First-principles data

- phosphosilicate glass with one P to eight Si (modelled as Si32P4O74), reaction P=O + HCl → P(Cl)-OH of one molecule with one P=O bond, at one 1.45 Å bond picked as typical, with the attacked P bonded to O at 1.45, O at 1.57, O at 1.57 and O at 1.58 Å, and the double bond's O to 1 P, in the product: r2SCAN+rVV10 (remark: the glass is a bond-switching model) d(P–O) between the attacked P and the double bond's O 1.59 Å, P(attacked)–Cl(molecule) distance 2.22 Å, internuclear distance r from the transferred H to the Cl of the attacking molecule 3.55 Å, d(O_double bond–H_transferred) 0.98 Å